Task: estimate the HSE result for V_O near the Al₂O₃/In₀.₅Ga₀.₅As(001) interface (As-terminated In₀.₅Ga₀.₅As) (1.3 Å into the amorphous Al2O3 from interface 2, the lower As-terminated (001) face of In0.5Ga0.5As against Al2O3, at a site bonded to 3 Al) (remark: one site in one model; one charge is only metastable; includes a wider rearrangement of the stack; not converged with the cell's size; this method missed its lab check).
Answer: ε(+1/0) − E_VBM, In₀.₅Ga₀.₅As -0.45 eV, (+1/0) charge transition level below the CBM of In₀.₅Ga₀.₅As 0.97 eV, thermodynamic transition level ε(+1/0) relative to the valence band maximum of amorphous Al₂O₃ 3.18 eV and energy from the +1/0 transition level up to the amorphous Al₂O₃ CBM 2.26 eV

Q: What does HSE give for In on P's site near the interface of pseudomorphic In0.5Ga0.5As on InP(001) (8.1 Å into the InP from interface 1, at a site bonded to 4 In) (remark: one site in one model; one charge is only metastable; this method missed its lab check)?
A: The ε(-1/-2) − E_VBM, In₀.₅Ga₀.₅As is 0.88 eV, the (-1/-2) charge transition level below the CBM of In₀.₅Ga₀.₅As is -0.36 eV, the ε(-1/-2) − E_VBM, InP is 1.34 eV and the (-1/-2) charge transition level below the CBM of InP is -0.02 eV.